rhombohedral CdGaSSb [R3m], magnesium incorporated on the gallium sublattice (Mg_Ga), under the most favorable growth conditions for the defect by r2SCAN+rVV10 with HSE06 band edges -> formation energy with the Fermi level at midgap 1.57 eV
monoclinic LaO9V3 [P21/m], fluorine incorporated on the oxygen sublattice (F_O), Wyckoff position 4f (0.28, 0.11, 0.78), growth conditions most favorable for the defect by r2SCAN with HSE06 band edges -> formation energy with the Fermi level at midgap 0.00 eV
monoclinic silver tetrachloroaurate [C2/c], lithium interstitial (Li_i), at the chemical potentials of the host's decomposition phases by r2SCAN+rVV10 with HSE06 band edges (remark: further charges may be stable) -> formation energy with the Fermi level at midgap 0.49 eV
half-Heusler hafnium nickel tin [F-43m], nitrogen incorporated on the tin sublattice (N_Sn), under the most favorable growth conditions for the defect by r2SCAN with HSE06 band edges (remark: further charges may be stable) -> formation energy with the Fermi level at midgap 5.71 eV
monoclinic Ga2S2Te [Cc], fluorine incorporated on the tellurium sublattice (F_Te), under the most favorable growth conditions for the defect by r2SCAN+rVV10 with HSE06 band edges -> formation energy with the Fermi level at midgap 1.26 eV
rock-salt CaSe [Fm-3m], Mg on Ca's site, in the growth that favours it most by r2SCAN+rVV10 with HSE06 band edges -> formation energy with the Fermi level at midgap 0.27 eV
orthorhombic MgO6PdPt2 [Cmmm], native oxygen interstitial (O_i), at the chemical potentials of the host's decomposition phases by r2SCAN with HSE06 band edges -> formation energy with the Fermi level at midgap 2.91 eV
Nb2PS10 [P21212], N on S's site, site 4c at 0.06 0.62 0.4, in the growth that favours it most by r2SCAN+rVV10 with HSE06 band edges -> formation energy with the Fermi level at midgap 1.78 eV
rhombohedral SSeZn2 [R3m], aluminum incorporated on the zinc sublattice (Al_Zn), Wyckoff position 3a at (0, 0, 0), chemical potentials most favourable to the defect by r2SCAN with HSE06 band edges -> formation energy with the Fermi level at midgap -0.18 eV
α-PbO2-type germanium dioxide, silicon incorporated on the germanium sublattice (Si_Ge), under the most favorable growth conditions for the defect by r2SCAN with HSE06 band edges -> formation energy with the Fermi level at midgap 0.77 eV
post-aragonite barium carbonate, lithium interstitial (Li_i), under the most favorable growth conditions for the defect by r2SCAN with HSE06 band edges (remark: further charges may be stable) -> formation energy with the Fermi level at midgap 1.52 eV
monoclinic CuLaSe2 [P21/c], arsenic incorporated on the selenium sublattice (As_Se), 4e site at (0.41, 0.11, 0.72), most favorable growth conditions for the defect by r2SCAN with HSE06 band edges (remark: further charges may be stable) -> formation energy with the Fermi level at midgap 0.75 eV
orthorhombic CuPdS3Sb [P212121], palladium on the antimony site (Pd_Sb), under the most favorable growth conditions for the defect by r2SCAN with HSE06 band edges (remark: further charges may be stable) -> formation energy with the Fermi level at midgap 1.04 eV
rhombohedral Bi3O6Sc [R-3], oxygen vacancy (V_O), Wyckoff position 18f (0.05, 0.2, 0.39), at the chemical potential limit most favorable to the defect by r2SCAN with HSE06 band edges (remark: further charges may be stable) -> formation energy with the Fermi level at midgap 0.99 eV
alpha-mercury sulfide, mercury on the sulfur site (Hg_S), under the most favorable growth conditions for the defect by r2SCAN+rVV10 with HSE06 band edges (remark: further charges may be stable) -> formation energy with the Fermi level at midgap 1.30 eV
rhombohedral CaMgSe2 [R-3m], bromine incorporated on the selenium sublattice (Br_Se), under the most favorable growth conditions for the defect by r2SCAN with HSE06 band edges -> formation energy with the Fermi level at midgap -0.20 eV